DFT results

formula	symmetry	theory	ΔEf [eV atom⁻¹]	experiment
trigonal RbCdInBr6	P312	r²SCAN+rVV10	-1.23	-
monoclinic Rb2LaYTe4	P2/m	r²SCAN+rVV10	-1.70	-
rhombohedral Sc2BiS	R-3m	r2SCAN	-1.39	-
tetragonal CaMgZnGa2	I-4m2	r2SCAN	-0.38	-
monoclinic Nb3S4	C2/m	r2SCAN	-1.25	-
tetragonal CeMg2Ag4	I4/mmm	r2SCAN	-0.23	-
tetragonal WRu3	I4/mmm	r2SCAN	0.01	-
Rb2HfBr2F4	I4/mmm	r²SCAN+rVV10	-3.11	-
trigonal Ba3PuSb2O9	P-3m1	r2SCAN	-2.57	-
orthorhombic La2Ru5Si4	Fmmm	r2SCAN	-0.82	-
monoclinic MgGa	C2/m	r2SCAN	-0.12	MgGa (I41/a): formation enthalpy -26 kJ/mol (referred to solid Mg and solid Ga)
monoclinic AgBiGe2O6	C2/c	r2SCAN	-1.41	-
tetragonal La5Si3N	I4/mcm	r2SCAN	-0.91	-
trigonal RaBiAtO6	P312	r2SCAN	-1.24	-
orthorhombic TaZnAl	Imma	r2SCAN	-0.33	-
monoclinic SrPdP6	C2/m	r2SCAN	-0.47	-